Computed values

*HCHO → *HCO + *H on CH3*-precovered Ru(0001), 5.9 CH3* nm⁻², surface cell area 1.02 nm²
functional: RPBE//rev-vdW-DF2
activation barrier from the adsorbed reactant: 0.06 eV
energy of the transition state less that on the clean surface, both relative to the gas: 0.25 eV

the reaction SiHOC(CF3)(CHC(CF3)(O))* → SiOC(CF3)(CHC(CF3)(O))* + H* on Rh(100)
functional: RPBE//rev-vdW-DF2
remark: further bonds break past the saddle
activation barrier from the adsorbed reactant: 0.43 eV